First-principles data

1. amorphous Sn0.56Zn0.23Si0.21O1.77: r²SCAN with HSE06's shift (remark: a learned potential made the glass) RI at 633 nm 1.931